First-principles data

Formula	Case	Functional	Lower bound on the transition state's imaginary frequency [cm-1]
α-cristobalite SiO<sub>2</sub>(101) at a hydroxyl coverage of 4.9 nm⁻² (one OH per silanol Si)	reaction O-B(OiPr)2* + H2O → O-B(OH)(OiPr)* + iPrOH (co-reactant's ligand exchange; following O-H* + B(OiPr)3 → O-B(OiPr)2* + iPrOH; the grafted B is bonded to one O of the surface), slab area 1.63 nm² per cell	r²SCAN+rVV10	669